- TaNbWMo (Cmmm): DFT (r2SCAN) electronic density of states near the Fermi level (within about 0.4 eV) 0.726 states/eV per atom, energy per atom referenced to the P4mm atomic arrangement 0.664 meV atom⁻¹
- Re₃Pt₁₂Cu (P4/mmm), +3% shear strain between [001] and [100]: r2SCAN+SOC electronic density of states near the Fermi level (within about 0.4 eV) 1.044 states/eV per atom